Computed values

Task: estimate the HSE06 result for cubic Ca2Sn (ε = +2% along [001], all other strain components zero).
Answer: computed smallest direct gap 1.173 eV
Experimentally, unstrained Ca2Sn (Pnma) has a band gap of 0.9 eV (298 K, from conductivity slope or optical absorption edge, not stated which).

Task: estimate the TASK result for Pb4Ge2SeTe5 in P3m1.
Answer: computed smallest direct gap 1.084 eV

Task: estimate the r2SCAN+rVV10 result for BeHg3TeS3 in #160 (-2.4% strain applied along the [1-100] axis).
Answer: computed smallest direct gap 0.712 eV

Q: What does LDA give for the strontium silver selenide SrAg2Se2 in #164?
A: The computed smallest direct gap is 0.282 eV.